compound & functional & remark & result \\
\hline
crystalline Ti on amorphous ZrO2 with 2 O/nm² between them & r2SCAN with HSE06 band edges & a learned potential made the glass; doubtful & Schottky barrier height for holes 4.11 eV \\
MoS2(0001) (R3m)/BiNbO4(010) (Pnna) & r2SCAN+rVV10 with HSE06 band edges & - & valence-band offset (MoS2 minus BiNbO4) 0.15 eV; conduction-band offset (MoS2 minus BiNbO4) -2.58 eV \\